Computed values

* diffusion of Mg along the Σ9 (221)[1-10] symmetric tilt grain boundary of fcc Al: RPBE (remark: the same calculation in r2SCAN missed its lab check) E_seg relative to the most stable bulk Al site (negative = bound) -0.15 eV
* the reaction N2H4* → NH2NH* + H* on Mo(321) precovered with 6.3 I per nm², 1.11 nm² cell: harmonic transition-state theory on RPBE//rev-vdW-DF2 (remark: the barrier may be too high, as the path starts above the reactants' lowest state) log10 of the forward rate constant in s⁻¹ at 200 °C 5.7, log10 of the forward rate constant in s⁻¹ at 300 °C 7.0, log10 of the forward rate constant in s⁻¹ at 400 °C 7.8, log10 of the reverse reaction rate per site in s⁻¹ at unit coverages and 300 °C 1.4
* an extra Bi atom in amorphous TaB2, relaxed from the largest voids, mean over sites: PBEsol on r²SCAN geometries (remark: the same calculation in r2SCAN missed its lab check; a learned potential made the glass; other atoms move most in some hops; single hops understate the barrier to diffusion) lowest single-hop migration barrier 4.12 eV, saddle-point solution energy of the lowest-barrier hop vs. bulk Bi 8.68 eV
* Au (Fm-3m), vacancy-trapped nitrogen, vacancies in equilibrium, under 1 bar each of NH3 and H2, if no compound forms: RPBE on rescaled r²SCAN geometries (remark: not checked against measurements) base-10 logarithm of the solid solubility of nitrogen at 100 °C in atoms per matrix atom -61.6, base-10 logarithm of the solid solubility of nitrogen at 400 °C in atoms per matrix atom -33.0, base-10 logarithm of the solid solubility of nitrogen at 800 °C in atoms per matrix atom -19.6
* gas-phase dissociative electron attachment e⁻ + AsMe2(OiPr) → AsMe(OiPr)⁻ + CH3: CCSD(T)//ωB97X-D3(BJ) (remark: not checked against measurements) thermochemical reaction threshold ΔE(0 K) 1.88 eV
* a-InGaZnO4 terminated by OH at an areal density of 6.9 nm⁻², loss peak (mostly the symmetric C-H stretch of CH3 bonded to C) in the infrared difference spectrum (after less before, reacting groups only, field normal to the surface, 20 cm-1 line width) of the step O-H* + O-SiH2(NEt2)* → (O)2SiH2* + HNEt2 (earlier: SiH2(NEt2)2 binds at O-H and loses NEt2 as HNEt2), 1.2 nm² cell: r²SCAN+rVV10 (remark: not checked against measurements; one small patch, and a learned potential made the glass; the product may have lower forms) IR intensity loss per cell (equivalent single line of the same peak height) 9.7 km/mol
* O_i near the SiO2/Si-strained Si0.75Ge0.25(110) interface, 1.8 Å into the Si0.75Ge0.25 from interface 1, bonded to 2 Si at charge 0, bonded to 2 Si at charge -2: r²SCAN (remark: one site in one model; the same calculation in HSE06 missed its lab check) U_eff (q = -1) -1.15 eV
* gas-phase abstraction Mo(PhMe)2 + OH → Mo(cyclo[C(CH2)CHCHCHCHCH])(PhMe) + H2O: ωB97X-D3(BJ) Hirshfeld atomic charge of molybdenum in product 1 0.39 e, new O–H bond length in the second product 0.96 Å, MBO of the newly formed O–H bond in product 2 1.00, charge on the oxygen centre in the second product by Hirshfeld partitioning -0.33 e
* aqueous cleavage of the Si-O bond of SiF-O at a corner of the prism Si6O9, on the edge between its two triangles, whose other corners bear H (a cluster model of SiO2) by HF with H3O⁺, 3 further explicit waters, etchant at 1 mol/L, its parts already together, associative path: B3LYP-D4/C-PCM (remark: this method missed its lab check) rise in G at 25 °C evaluated between the same two points as the ωB97M-V barrier 62.9 kJ mol⁻¹
* low-cristobalite SiO2(101) carrying 4.9 single (Q³) SiOH groups per 100 Å², reaction Zn-O-H* + SiCl4 → Zn-O-SiCl3* + HCl (next cycle's ligand exchange; following O-H* + ZnMe2 → O-ZnMe* + CH4 and then O-ZnMe* + H2O → O-Zn(OH)* + CH4; the grafted Zn is bonded to one O and one OH of the surface), 1.63 nm² cell: transition-state theory on RPBE//r²SCAN+rVV10 (remark: r2SCAN+rVV10 missed its lab check on barriers; a higher saddle may lie on the way; other bonds change too; this method's largest rise lies between other states) log10(r/s⁻¹) per free site from the gas at 1 Torr and 100 °C -5.8, log10(r/s⁻¹) per free site from the gas at 1 Torr and 200 °C -4.4, log10(r/s⁻¹) per free site from the gas at 1 Torr and 300 °C -3.4, log10(r/s⁻¹) per free site from the gas at 1 Torr and 400 °C -2.7
* alpha-Al2O3 (R-3c), Mo_{i} defect, net spin 1 μB at charge +1 and 0 μB at charge 0: DD-r²SCAN (remark: such values missed their lab check) vertical emission energy for radiative capture of an electron by the defect in charge state +1 1.74 eV, vertical photoionization energy for electron emission from charge state 0 4.06 eV, classical (Franck-Condon) emission energy for radiative hole capture at charge 0 6.09 eV, Franck-Condon photoionization energy for hole release from charge +1 8.41 eV
* wet-etch step in which H3PO4 cleaves the Si-O bond of Si(CF3)(OH)2-OSiH3, a cluster representing a low-κ film or a silane monolayer, in aqueous solution, 3 further explicit waters, etchant at 1 mol/L, associative path: ωB97M-V/SMD//B3LYP-D4 (remark: this method missed its lab check) Gibbs free energy of activation ΔG‡ at 25 °C for the greatest climb from the reactants or any previously reached minimum 47.3 kJ mol⁻¹, log10 of the Eyring rate constant per bond (s⁻¹) at 25 °C and 1 M etchant 4.5, decimal logarithm of the second-order Eyring rate coefficient per bond in dm³ mol⁻¹ s⁻¹ at 25 °C and infinite dilution 4.5
* the aqueous cleavage of the Si-N bond of SiF3-NHSiF3 (a cluster model of silicon nitride) by HF, 3 further explicit waters, etchant at 1 mol/L, an alternative to the lowest path found, associative path: PBE0-D3(BJ)/SMD//B3LYP-D4 (remark: this method missed its lab check; ωB97M-V's Si-N barriers are far below those from measured etch rates) Gibbs free energy of activation ΔG‡ at 25 °C for the greatest climb from the reactants or any previously reached minimum 28.9 kJ mol⁻¹
* F⁻-induced scission of the Si-Cl bond of the halogen-etched Si model cluster Si(SiH3)3-Cl in water, 3 further explicit waters, etchant at 1 mol/L, associative path: LC-ωPBE-D3(BJ)/SMD//B3LYP-D4 (remark: this method missed its lab check; the change with temperature is unreliable; rough, as its top isn't a saddle) log10 of the Eyring rate constant per bond (s⁻¹) at 80 °C and 1 M etchant 6.3
* TiSi2 (Cmcm), Pd interstitial migration, axes a < c < b: r²SCAN palladium Bader net charge in the minimum-energy state -2.40 e, local magnetic moment on Pd in the most stable configuration 0 μ_B, relaxation volume in the lowest-energy state 25.1 Å^3, shortest Pd–Si interatomic distance in the most stable configuration 2.22 Å, shortest Pd–Ti interatomic distance in the most stable configuration 2.80 Å
* single titanium adatom at the B-type step edge, with its triangular microfacet, on iridium (111): RPBE E(step foot) − E(terrace) -0.543 eV
* indium gallium oxide (amorphous, 1 In per 2 Ga), O atom (bonded to 1 In and 2 Ga; 2.60 Å from the defect) at an O vacancy holding one H (charge -1; as H on metal; the missing O was bonded to 3 Ga; nearest metals Ga at 2.0 Å, Ga at 2.0 Å, Ga at 2.6 Å, In at 3.2 Å and Ga at 3.3 Å): LAK on r²SCAN geometries (remark: such values missed their lab check; a learned potential made the glass; metals trap two of the electrons, and in HSE06 such forms are almost never as stable as charge +1) C_Q(¹⁷O) 4.73 MHz
* a single Cu adatom on two layers of pseudomorphic Cu on Pt(111): r²SCAN+rVV10 (remark: this method missed its lab check on metal adatoms; it's partly embedded in the top layer; the slab's magnetism may be an artefact; the added element's arrangement is assumed) adsorption energy relative to the free atom (negative = bound) -3.366 eV
* freestanding (100)-oriented tetragonal Hf0.5Zr0.5O2 (P42/nmc) thin film with a thickness of 8 cation layers, indexed on a 3.6 × 3.6 × 5.2 Å cell, Hf and Zr in alternate planes, with 3 NH3 taken up on each face per 37 Å² cell: PBEsol on r²SCAN+rVV10 geometries (remark: not checked against measurements) γ_surf (mean of both faces, relative to the crystal and free NH3 at 0 K) 0.2 J m⁻², energy measured from the monoclinic (P21/c) bulk and a reservoir of free NH3 at 0 K 170.5 meV per cation, energy of the parent bulk crystal relative to the bulk monoclinic (P21/c) phase 106.7 meV per cation
* amorphous Sc2O3 with one added Na atom, charge +1, Fermi level at mid-gap, mean over cells' lowest sites: HSE06 on r²SCAN geometries (remark: not checked against measurements; a learned potential made the glass) solution energy (atomic Na reference) -2.04 eV
* Ga2O3 in the amorphous state, O atom (of a hydroxyl; neighbours Ga at 1.90 Å (which has 5 O), Ga at 2.04 Å (6 O); H at 1.000 Å; 1.0 Å from the defect) at interstitial H (charge -1; as a hydroxyl; nearest metals Ga at 2.4 Å, Ga at 2.4 Å, Ga at 2.6 Å, Ga at 2.6 Å and Ga at 2.6 Å): r²SCAN (remark: such values missed their lab check; a learned potential made the glass; metals trap two of the electrons; includes a lasting rearrangement of the glass) C_Q(¹⁷O) -3.90 MHz, asymmetry parameter η of the electric field gradient tensor 0.32
* pristine (10-10) face of AlN, ordered monolayer of the alcohol C18H38O (R-OH → RO* + H*, R = octadecyl, H* on a surface anion), 3.24 molecules per nm², 1 per cell: rev-vdW-DF2 (remark: not checked against measurements) grafting energy per molecule from the vapour onto the ungrafted surface (favourable when negative) -4.56 eV, grafting energy per unit area from the vapour onto the ungrafted surface (negative = favourable) -14.8 eV/nm²
* amorphous HfO2 with a surface fluorine density of 6.7 nm⁻², surface Hf atom (bonded to 5 F and 2 O; 1.7 Å below the adsorbate-free surface's top heavy atom) beside reacted XeF2 (split into Xe (with no bond to the surface) and 2 × F (on Hf)), coverage 0.84 per nm²: r²SCAN+rVV10 (remark: one small patch, and a learned potential made the glass; the surface is metastable, as it has a lower form; other products may be lower) length of the shortest hafnium–fluorine bond 1.88 Å, distance from Hf to its farthest bonded F neighbor 2.14 Å, length of the shortest hafnium–oxygen bond 2.16 Å, distance from Hf to its farthest bonded O neighbor 2.21 Å
* Cl/Si(100)-(2×1) (1 ML, one Cl per dimer atom), surface Cl atom (bonded to Al of the adsorbate; 2.5 Å above the adsorbate-free surface's top heavy atom) beside reacted AlMeCl2 (split into AlCl3 (with Cl from the slab, with no bond to the surface) and CH3 (on Si)), coverage 0.85 per nm²: HSE06 ΔSCF on r²SCAN+rVV10 geometries (remark: its lab check passed, but had no case like this; other products may be lower) Cl 2p3/2 binding energy (referenced to the vacuum level of the adsorbate-free surface, calibrated to one measured line) 204.86 eV
* Si–N bond cleavage in the silicon nitride cluster model Si(NHSiH3)F2-NHSiH3 by F⁻ with NH4⁺ in aqueous solution, 3 further explicit waters, etchant at 1 mol/L, its parts already together, associative path: ωB97M-V/SMD//B3LYP-D4 (remark: this method missed its lab check) relative electronic energy of intermediate 3 (adduct, separated reactants as zero) -48.1 kJ mol⁻¹, electronic energy ΔE of transition state 4 (Si–N bond rupture) referenced to the free reactants -26.1 kJ mol⁻¹, ΔE_elec of the product complex vs. separated reactants -107.0 kJ mol⁻¹
* inward diffusion of Si at the Rh(111) surface, 1.8 Si atoms/nm², from its most stable site on the surface to that 2.15 to 4.3 Å deep: r²SCAN+rVV10 + harmonic transition-state theory on rescaled rev-vdW-DF2 geometries and vibrations (remark: not checked against measurements; the slab may have a lower magnetic state; the saddle leads to a state with a displaced host atom) log₁₀ rate constant (s⁻¹) at 200 °C -21.6, log₁₀ rate constant (s⁻¹) at 300 °C -15.6, log₁₀ rate constant (s⁻¹) at 400 °C -11.4
* aqueous conversion of [Cu(C2H3O2)3(H2O)2]⁻ (square pyramidal, doublet, ligand bound by 3 carboxyl O) to [Cu(C2H3O2)3(H2O)]⁻ (square pyramidal, doublet, ligand bound by 4 carboxyl O), balanced by liquid water; ligand, in any protonation state: acetate: PBE0-D3(BJ)/SMD//B3LYP-D4 with no outer waters (remark: not checked against measurements) ΔG° at 25 °C -1.3 kJ mol⁻¹
* gallium zinc oxide (amorphous, 5 Ga per 1 Zn), Ga atom (bonded to 4 O; 2.75 Å from the defect) (the higher in coupling of 2 such) at interstitial H (charge -1; as a hydroxyl; nearest metals Zn at 2.2 Å, Ga at 2.6 Å, Ga at 2.7 Å, Ga at 2.8 Å and Ga at 2.9 Å): r²SCAN (remark: such values missed their lab check; a learned potential made the glass; metals trap two of the electrons; includes a lasting rearrangement of the glass) C_Q (e²qQ/h) of ⁷¹Ga 18.3 MHz, asymmetry parameter η of the electric field gradient tensor 0.29
* β-Si3N4(0001) (NH2: 6.0 nm⁻², NH: 6.0 nm⁻²), etch step (*N)2(*NH)Si(OCH3) + HF(g) → (*N)2(*NH)SiF + CH3OH(g) (HF replacing OCH3), 1.50 nm² cell: RPBE//r²SCAN+rVV10 (remark: not checked against measurements) reactant adsorption energy (negative if bound) -0.54 eV
* first transition state of Si-O bond breaking in the aqueous etching of SiO2 by HF (modeled with the Si(OH)F2-OSiH3 cluster), no further explicit waters, etchant at 1 mol/L, associative path; at this point: Si-F forms and H transfer: ωB97M-V/SMD//B3LYP-D4 bond order (Wiberg) of the Si–O linkage to the departing fragment 0.79, IAO atomic charge at the Si centre 2.07 e, partial charge on the leaving oxygen from intrinsic atomic orbital analysis -1.01 e, Wiberg bond order (WBO) of the forming silicon–fluorine bond 0.22
* amorphous In-Zn oxide (In:Zn = 1:2), Zn atom (bonded to 4 O; 2.75 Å from the defect) at interstitial H (charge -1; as a hydroxyl; nearest metals Zn at 2.4 Å, Zn at 2.4 Å, In at 2.6 Å, In at 2.7 Å and Zn at 2.7 Å): r²SCAN (remark: such values missed their lab check; a learned potential made the glass; it may ionize in a larger cell; metals trap two of the electrons, and in HSE06 such forms are almost never as stable as charge +1; includes a lasting rearrangement of the glass) ⁶⁷Zn quadrupolar coupling constant C_Q -21.1 MHz, asymmetry parameter η of the electric field gradient tensor 0.60
* HfN (Fm-3m), free-standing 1.02 nm diameter [100] nanowire, 32 atoms per repeat, as Hf16N16, 300 K, current along the wire: PBEsol on rescaled r²SCAN geometries (remark: not checked against measurements) conductance in the ballistic limit 10.3 G₀, G_ballistic/A 0.995 ×10¹⁵ S/m², ballistic conductance per unit area relative to bulk 0.923, σ/σ_bulk (same constant τ) 0.545